Within r2SCAN+rVV10, monoclinic C₄N₄S₃(031) (space group P2₁/m, no. 11) is found to have a surface energy of 0.18 J/m2.
The (100) surface of CaB2C4 (space group Amm2) was studied in r2SCAN meta-GGA, where its surface energy equals 1.29 J/m2.
Within r2SCAN meta-GGA, tetragonal Sc₂SrF₈(213) (space group I-42m, no. 121) is found to have a surface energy of 0.54 J/m2.
Within r2SCAN+rVV10, chalcopyrite-type zinc silicon phosphide(100) is found to have a surface energy of 1.28 J/m2.
hexagonal TlAu₅(0001) (space group P6/mmm, no. 191) was studied in r2SCAN meta-GGA, where its surface energy equals 0.74 J/m2.
Within r2SCAN meta-GGA, tetragonal Ga₄Ti₂Dy(101) (space group I4/mmm, no. 139) is found to have a surface energy of 1.39 J/m2.
Within r2SCAN meta-GGA, trigonal AlCoFe₄(11-20) (space group P3m1, no. 156) is found to have a surface energy of 2.36 J/m2.
Within r2SCAN meta-GGA, the (11-23) surface of Zn4SeS3 (space group R3m) is found to have a surface energy of 0.67 J/m2.